AgCuAsO4 in I-4, +4.5% shear strain between [100] and [001]; DFT-r2SCAN (remark: without LO-TO splitting); highest zone-center phonon frequency 792 cm⁻¹
Fr2PdH6 in Fm-3m, at 2 GPa; RS-DDH; calculated smallest direct gap 5.516 eV
SSe2Te3Zn6 in P3m1, #156; DFT-PBEsol; elastic constant C13 33.36 GPa; elastic constant C33 113.3 GPa; elastic constant C44 21.24 GPa; Poisson's ratio (Hill average) 0.305; longitudinal speed of sound in a polycrystal 4.099 km/s; transverse speed of sound in a polycrystal 2.171 km/s
GePRh2Sr in I4mm, #107; DFT-HSE06; calculated band gap 0.00 eV
LaAu2ZnGe in I-4m2; PET-OMat-S (machine-learned potential); formation energy -0.58 eV per atom
MgTiCuZn in F-43m, at 5 GPa; DFT-PBEsol; lowest optical phonon at the zone centre (negative if imaginary) 141.1 cm⁻¹
HfO6SiZn2 in R3, #146; DFT (LDA); hole mass (harmonic mean over directions) 2.891 m_e
intermetallic LaPtGa3 in I4mm, #107; DFT-PBEsol; volume 19.6 Å³ per atom